DFT results

DFT-r2SCAN run on SrMg3Ir in #129 finished: volume per atom = 25.8 Å^3/atom
DFT-r2SCAN run on Zr5Hg3 in #123 finished: volume per atom = 21.9 Å^3/atom
DFT-r2SCAN run on CaOsSi in #129 finished: volume per atom = 20.2 Å^3/atom
DFT-r2SCAN run on FeNi2Pt6 in P42/mnm finished: volume per atom = 14.1 Å^3/atom
DFT-r2SCAN run on Ti2Ni2Rh in #127 finished: volume per atom = 13.3 Å^3/atom
DFT-r2SCAN run on LuNi2SiH in #63 finished: volume per atom = 12.0 Å^3/atom
DFT-r2SCAN run on ScMo4 in I4/m finished: volume per atom = 16.4 Å^3/atom
r2SCAN+U run on CaPu2F11 in #72 finished: volume per atom = 16.6 Å^3/atom
DFT-r2SCAN run on NbV6Mo2 in #12 finished: volume per atom = 14.3 Å^3/atom
r2SCAN+rVV10 run on Pb4SnPoS4 in #160 finished: volume per atom = 27.6 Å^3/atom
DFT-r2SCAN run on MgTi2Pd8 in C2/m finished: volume per atom = 15.2 Å^3/atom
DFT-r2SCAN run on Mn22GaC6 in #2 finished: volume per atom = 10.7 Å^3/atom